DFT results

| formula | space group | case | method | remark | lowest eigenvalue of the elastic dipole tensor in charge state +2, with the Fermi level at the VBM (positive for lattice expansion) [eV] | elastic dipole P$_{mid}$ (intermediate eigenvalue, positive for outward expansion of the crystal), charge +2, E$_F$ = VBM [eV] | maximum eigenvalue of the elastic dipole tensor P$_{ij}$ for q = +2 and E$_F$ = E$_{VBM}$ (positive = expansive) [eV] |
|---|---|---|---|---|---|---|---|
| HfO$_2$ | No. 29 | complex of a titanium dopant on a hafnium site and a vacancy on the oxygen sublattice, minimum-energy configuration at every charge state | HSE06 | not checked against measurements | -13.9 | -5.4 | 1.2 |